r2SCAN gives Sb_As (next to 3 Al and 1 Ga) in Ga4Al3BN4As4 [P3m1, #156] (1 of 8 replaced) a DOS within ~0.4 eV of EF of 0.133 states/eV per atom.
PBEsol predicts that a (11-20) slab of Ca2Y2CAs2 [P-6m2, #187] (d_slab = 10.4 Å) has a WF of 3.25 eV.